Calculated properties

At the CCSD(T)//PBE0-D3(BJ) level, the gas-phase reaction GaMe2(iPr) → GaHMe2 + propene (remark: not checked against measurements) shows a 298 K reaction enthalpy of 94.1 kJ mol⁻¹.
At the r2SCAN-D4//ωB97X-D3(BJ) level, gas-phase abstraction from RhCl(PF₃)₂ by SiCl₃ to form Rh(PF₃)₂ and SiCl₄ (remark: the same calculation in ωB97M-V missed its lab check on transition metals' reaction enthalpies) shows a ΔHr(T = 298 K) of -70.4 kJ mol⁻¹.
At the PBE0-D3(BJ)//ωB97X-D3(BJ) level, the CoH(acac) + AlH₂(acac) product channel of the gas-phase Co(acac)2 + AlH₃ reaction (acac: acetylacetonate) (remark: not checked against measurements) shows a ΔHr(T = 298 K) of -68.9 kJ mol⁻¹.
At the ωB97M(2)//PBE0-D3(BJ) level, the gas-phase reaction P(OiPr)3 + H2O → P(OH)(OiPr)2 + iPrOH (remark: not checked against measurements) shows a 298 K reaction enthalpy of 12.8 kJ mol⁻¹.
According to RPBE//PBE0-D3(BJ), the gas-phase reaction cyclo[C(CH2CH3)(SiI3)CHCHCHCH] → cyclo[CHCHCHCHCI(CH2CH3)] + SiI2 (remark: not checked against measurements) has a ΔHr(T = 298 K) of 199.5 kJ mol⁻¹.
At the CCSD(T)//PBE0-D3(BJ) level, the gas-phase reaction In(OiPr) → In(OH) + propene (remark: not checked against measurements) shows a 298 K reaction enthalpy of 55.3 kJ mol⁻¹.
According to r2SCAN-D4//ωB97X-D3(BJ), the gas-phase protolysis SiHCl3 + HN(CH3)2 → SiHCl2N(CH3)2 + HCl has a ΔHr(T = 298 K) of 17.6 kJ mol⁻¹.
At the PBE0-D3(BJ) level, the gas-phase reaction Rh(EtCp)(chd) → Rh(cyclo[CH2CHCHCHCHCH]) + EtCpH (EtCpH: 1-ethylcyclopentadiene, chd: 1,3-cyclohexadiene) (remark: not checked against measurements; a ground state's spin is unsure) shows a ΔHr(T = 298 K) of 351.8 kJ mol⁻¹ and an entropy change of the reaction at 298 K and 1 bar of 205 J/(mol K).
At the ωB97M-V//ωB97X-D3(BJ) level, the gas-phase abstraction Ru(cymene)(tmm) + OH → Ru(cyclo[C(C(CH3)2)CHCHC(CH3)CHCH])(tmm) + H2O (cymene: p-cymene, tmm: trimethylenemethane) (remark: this method missed its lab check on transition metals' reaction enthalpies) shows a ΔHr(T = 298 K) of -120.4 kJ mol⁻¹, a Gibbs free energy change for the reaction at 100 °C and 1 bar of -124.4 kJ mol⁻¹, a Gibbs free energy change for the reaction at 200 °C and 1 bar of -125.3 kJ mol⁻¹, a Gibbs free energy change for the reaction at 300 °C and 1 bar of -126.3 kJ mol⁻¹ and a Gibbs free energy change for the reaction at 400 °C and 1 bar of -127.3 kJ mol⁻¹.
At the PBE0-D3(BJ) level, the gas-phase reaction Ti(CH3)Cl3 → TiCl3 + CH3 shows a ΔHr(T = 298 K) of 213.1 kJ mol⁻¹ and an entropy change of the reaction at 298 K and 1 bar of 154 J/(mol K).
At the r2SCAN-D4//ωB97X-D3(BJ) level, the gas-phase oxidative addition of SiH₄ to RhCl(PF₃)₂ to form RhH(SiH₃)Cl(PF₃)₂ (remark: the same calculation in ωB97M-V missed its lab check on transition metals' reaction enthalpies) shows a ΔHr(T = 298 K) of -88.0 kJ mol⁻¹.
According to r2SCAN-D4//PBE0-D3(BJ), the gas-phase reaction Zr(NMe2)3(OEt) → Zr(NMe2)3(OH) + C2H4 (remark: not checked against measurements) has a 298 K reaction enthalpy of 70.1 kJ mol⁻¹.
At the ωB97M-V//ωB97X-D3(BJ) level, the gas-phase reaction CH3CH2SH + Si(O)(OSiH3)3 → CH2CH2SH + Si(OH)(OSiH3)3 (second reactant: a molecular model of a non-bridging oxygen, which is an Si-O radical; surface modeled: silica) (remark: not checked against measurements) shows a ΔHr(T = 298 K) of -86.9 kJ mol⁻¹, a Gibbs free energy change for the reaction at 100 °C and 1 bar of -87.1 kJ mol⁻¹, a Gibbs free energy change for the reaction at 200 °C and 1 bar of -87.8 kJ mol⁻¹, a Gibbs free energy change for the reaction at 300 °C and 1 bar of -88.9 kJ mol⁻¹ and a Gibbs free energy change for the reaction at 400 °C and 1 bar of -90.1 kJ mol⁻¹.
At the CCSD(T)//ωB97X-D3(BJ) level, the gas-phase addition pathway from MoO₂I₂ + N₂H₄ to MoO(NH₂NH)(OH)I₂ (remark: not checked against measurements) shows a ΔHr(T = 298 K) of -40.7 kJ mol⁻¹.
According to ωB97M(2)//PBE0-D3(BJ), the gas-phase reaction Ti(OtBu)4 + H2O → Ti(OH)(OtBu)3 + tBuOH (remark: not checked against measurements) has a 298 K reaction enthalpy of 21.9 kJ mol⁻¹.
According to ωB97M(2)//PBE0-D3(BJ), the gas-phase reaction InBr3 + H2S → InBr2(SH) + HBr (remark: not checked against measurements) has a 298 K reaction enthalpy of 38.3 kJ mol⁻¹.
According to r2SCAN-D4//ωB97X-D3(BJ), the gas-phase reaction CH3CH2SH + SiF(OSiH3)3 → HF + Si(OSiH3)3(SCH2CH3) (second reactant: a molecular model of a fluoride; surface modeled: silica) (remark: not checked against measurements) has a ΔHr(T = 298 K) of 93.4 kJ mol⁻¹.
According to PW6B95-D3(BJ)//ωB97X-D3(BJ), the ligand-exchange pathway from SiH(CH₃)₃ + Al(CH₃)₃ to Si(CH₃)₄ + AlH(CH₃)₂ in the gas phase (remark: not checked against measurements) has a ΔHr(T = 298 K) of -0.9 kJ mol⁻¹.
At the PW6B95-D3(BJ)//ωB97X-D3(BJ) level, the ligand-exchange pathway from CuCl + AlH(CH₃)₂ to CuH + Al(CH₃)₂Cl in the gas phase (remark: not checked against measurements) shows a ΔHr(T = 298 K) of -53.3 kJ mol⁻¹.
At the CCSD(T)//PBE0-D3(BJ) level, the gas-phase reaction AlBr3 + HF → AlFBr2 + HBr shows a 298 K reaction enthalpy of -25.1 kJ mol⁻¹.
At the PBE0-D3(BJ) level, the gas-phase reaction Al(C2H5)2(EtCp) → Al(EtCp) + CH3CH2CH2CH3 (remark: not checked against measurements) shows a ΔHr(T = 298 K) of 22.5 kJ mol⁻¹ and an entropy change of the reaction at 298 K and 1 bar of 154 J/(mol K).
According to CCSD(T)//ωB97X-D3(BJ), the ligand-exchange pathway from SiCl₄ + Al(C₂H₅)₃ to SiCl₃CH₂CH₃ + Al(C₂H₅)₂Cl in the gas phase (remark: not checked against measurements) has a ΔHr(T = 298 K) of -116.5 kJ mol⁻¹.
According to PW6B95-D3(BJ)//ωB97X-D3(BJ), the gas-phase formation of SiHCl₂OCHO and H₂ from SiH₂Cl₂ and HCOOH by protonolysis has a ΔHr(T = 298 K) of -77.9 kJ mol⁻¹.
At the optB88-vdW//PBE0-D3(BJ) level, the gas-phase reaction CH3CCN(CH3)CH3 → CH3CCNCH3 + CH3 shows a ΔHr(T = 298 K) of 246.2 kJ mol⁻¹.